Calculated properties

hybrid DFT (HSE06) predicts that RbKNaP [F-43m] has a calculated band gap of 1.54 eV.
DFT (PBEsol) gives ZrAuAg4 [P6/mmm] a volume of 17.6 Å³ per atom.
vdW-DF3-opt1 predicts that Sc3Pd2Zn [P4/mmm] (remark: doubtful: the average over energy may be far from the value at the Fermi level itself, and can even change the other way) has a density of states within about 0.2 eV of the Fermi level of 0.651 states/eV per atom.
When SnO2 (P42/mnm) is measured, the band gap is 3.6 eV (n-type). DD-RSH-CAM gives pyrite-type tin dioxide a calculated smallest direct gap of 3.849 eV.